Within M11, SnZnRb₂Te₄ in I4̄2m (lattice parameters set to Rb₂CdSnTe₄ values) is found to have a calculated smallest direct gap of 5.968 eV.
Within HISS, CdPb4Se3Te2 in Cm (on the lattice of CdHg4Se3Te2) is found to have a calculated smallest direct gap of 1.439 eV.
Pb3HgS4 in P1 was studied in AM05, where its calculated smallest direct gap equals 0.794 eV.
tetragonal zircon bismuth vanadium tetraoxide in I4₁/amd was studied in PBE0, where its calculated smallest direct gap equals 4.460 eV.
ordered In₀.₂₅Al₀.₇₅P₀.₅As₀.₅ in Cmm2 (lattice parameters set to GaAl₃P₂As₂ values) was studied in optB88-vdW, where its calculated smallest direct gap equals 1.389 eV.
Within PBEsol, ordered ZnS₀.₈Te₀.₂ in I4̄ is found to have a calculated smallest direct gap of 1.779 eV.
Within HSE06, MoCa₂SrN₄ in Pmn2₁ is found to have a calculated smallest direct gap of 3.736 eV and a median energy of the optical transitions of 7.290 eV.
Within WC, ZnScInO₄ in R3m (+2% isotropic strain within the (0001) plane) is found to have a calculated smallest direct gap of 1.686 eV.
Within DSH, C₁₀H₆S₂ in P1̄ is found to have a calculated smallest direct gap of 4.561 eV.
Within GW (G0W0 from HSE06), La4Cu4O4SSe3 in P4mm is found to have a calculated smallest direct gap of 2.826 eV.
Within HSE06, Cu2Ga2SSe3 in P1 is found to have a calculated smallest direct gap of 1.534 eV. Experiment gives CuGaS0.5Se1.5 (alloy, I-42d) an optical gap of 1.67 eV (absorption).
Within HSEsol, C₅H₁₂N₂S in P2₁/c (at 0.5 GPa) is found to have a calculated smallest direct gap of 5.115 eV and a hole mass (harmonic mean over directions) of 3.095 m_e.
C₄Cl₄S₃ in P1̄ (at 2 GPa) was studied in r2SCAN+D3(BJ), where its calculated smallest direct gap equals 1.919 eV.
Within DD-r2SCANH, phenacite-type trigermanium tetranitride (+2.4% [11̄00]/[112̄0] shear strain) is found to have a calculated smallest direct gap of 4.362 eV.
Within HSE06, Al₃Ga₂BAs₆ in Cm (ε_biax = +2.4% in the (010) plane, all other strains zero) is found to have a calculated smallest direct gap of 1.186 eV.
Within evGW0@PBEsol, CdBaAsF in P4/nmm (uniaxial strain ∥ [001]: -1.5%) is found to have a calculated smallest direct gap of 1.559 eV.
Within HSE06, SnPbS₂ in Amm2 (+1% isotropic strain within the (001) plane) (remark: doubtful: the k-points may have missed a band edge, or a crossing of bands) is found to have a calculated smallest direct gap of 1.762 eV.
Within HSE06@PBE, ordered MoSe₀.₂₅Te₁.₇₅ in Pm is found to have a calculated smallest direct gap of 1.214 eV.
ordered Cs₀.₅Na₀.₅ZnP in P4mm was studied in B3PW91, where its calculated smallest direct gap equals 1.685 eV.
Within DD-RSH-CAM, K2PdH6 in Fm-3m is found to have a calculated smallest direct gap of 6.308 eV.
Within LDA, CaHfS3 in R-3 is found to have a calculated smallest direct gap of 2.319 eV.
Within B3LYP, GeSi₅ in P3m1 (uniaxial strain ∥ [112̄0]: +2.4%) is found to have a calculated smallest direct gap of 1.731 eV.
HgAg₂SiSe₄ in Pmn2₁ was studied in HSE06, where its calculated smallest direct gap equals 1.034 eV and its median energy of the optical transitions equals 5.253 eV.
Al₂Cd₂S₄Se in P3̄m1 was studied in MS-PBEl, where its calculated smallest direct gap equals 1.098 eV.